DFT results

| Formula | Space group | Functional | Result |
|---|---|---|---|
| Cs₂CaCuCl₆ | I4/mmm | r²SCAN+rVV10 shifted to the HSE06 gap | ordinary index no at 589 nm (E ⊥ c) 1.80; c-axis refractive index at 589 nm 1.84 |
| C₁₄H₁₈O₂ | P1̄ | r²SCAN+rVV10 shifted to the HSE06 gap | refractive index at 589 nm in a direction 49° from the b axis 1.63; refractive index at 38° from [001] at a wavelength of 589 nm 1.67; 589 nm index of refraction with vibration direction approximately normal to (100) 1.84 |
| LaMoN₃ | Pm | r²SCAN shifted to the HSE06 gap | refractive index at 24° from [001] at a wavelength of 589 nm 3.29; refractive index at 589 nm for light polarized at 29° to a 3.86; refractive index along the b axis at 589 nm 4.23 |
| SrGeTe₃ | P2₁/c | r²SCAN+rVV10 shifted to the HSE06 gap | c-axis refractive index at 589 nm 3.04; refractive index along the b axis at 589 nm 3.08; n(589 nm) for E ⊥ bc 3.18 |
| C₁₄H₂₈Li₄O₂₀ | P1̄ | r²SCAN+rVV10 shifted to the HSE06 gap | refractive index at 589 nm for light polarized at 50° to a 1.53; refractive index at 589 nm for light polarized at 41° to a 1.79; refractive index at 31° from [001] at a wavelength of 589 nm 1.80 |
| C₃H₁₀CdNO₇P | Cc | r²SCAN+rVV10 shifted to the HSE06 gap | a-axis refractive index at 589 nm 1.62; refractive index along the b axis at 589 nm 1.65; refractive index at 589 nm normal to the ab plane 1.66 |
| AcCoN₃ | C2/m | r²SCAN shifted to the HSE06 gap | refractive index at 589 nm for light polarized at 16° to a 2.30; refractive index along the b axis at 589 nm 2.76; refractive index at 27° from [001] at a wavelength of 589 nm 4.56 |
| RbZnRhF6 | Imma | r²SCAN shifted to the HSE06 gap | a-axis refractive index at 589 nm 1.59; refractive index along the b axis at 589 nm 1.64; c-axis refractive index at 589 nm 1.58 |
| β-NaFeO2-type LiGaS₂ | - | r²SCAN shifted to the HSE06 gap | a-axis refractive index at 589 nm 2.23; refractive index along the b axis at 589 nm 2.21; c-axis refractive index at 589 nm 2.23 |
| monoclinic UMo₅O₁₆ | - | r²SCAN+U shifted to the HSE06 gap | refractive index along the b axis at 589 nm 2.49; refractive index at 18° from [001] at a wavelength of 589 nm 2.76; refractive index at 589 nm for light polarized at 17° to a 3.07 |
| C₂₄H₁₆CuF₆O₄ | P1̄ | r²SCAN+rVV10 shifted to the HSE06 gap | refractive index at 46° from [001] at a wavelength of 589 nm 1.52; refractive index at 589 nm in a direction 40° from the b axis 1.87; refractive index at 589 nm for light polarized at 37° to a 2.11 |
| La3ZnGaSe7 | P63 | r²SCAN+rVV10 shifted to the HSE06 gap | ordinary index no at 589 nm (E ⊥ c) 2.95; c-axis refractive index at 589 nm 2.84 |